First-principles data

According to r2SCAN, Al₀.₆₇Sc₀.₃₃N (wurtzite), Mg content 2.08% and Hf content 2.08% of cation sites (fully relaxed, single Al₃₀Sc₁₆HfMgN₄₈ SQS) has an ε_11^S (static, ⊥ c) of 9.54 and a static dielectric tensor component ε_33 at fixed strain of 13.33.

At the HSE06 level, Al_Zr in monoclinic zirconia (P2₁/c) (charge 0, spin 1/2, about C1 symmetry, nucleus: O with 1 Al at 2.11 Å and 2 Zr at 2.32 to 2.34 Å, with the most spin) (remark: a lower, rearranged state exists) shows a ¹⁷O A_iso of -49.2 MHz, a ¹⁷O dipolar hyperfine coupling T (A∥ = a_iso + 2T) of -130 MHz, a quadrupolar coupling constant χ of oxygen-17 of -14.7 MHz, a η_Q of 0.26, a Voronoi spin population of the atom of 0.894 electrons and a site-projected net spin of s character (PAW sphere) of 0.013 electrons.

According to PW6B95-D3(BJ)//ωB97X-D3(BJ), gas-phase SiH₂Cl₂ activation by PtCl₂(CO)₂ through oxidative addition to yield Pt(SiH₂Cl)Cl₃(CO)₂ (remark: the same calculation in ωB97M-V missed its lab check on activation energies; part of the path wasn't followed, so the barrier may be higher) has a 298 K activation enthalpy for the singlet channel measured from the separated-reactant asymptote of 182.4 kJ/mol.

According to RPBE//rev-vdW-DF2, the reaction Al(N(CH3)2)(EtCp)* → Al(N(CH3)2)* + (EtCp)* on Al/Co-terminated CoAl(110) (remark: the program warned about an electronic state) has a transition-state energy relative to the adsorbed reactant of 0.16 eV.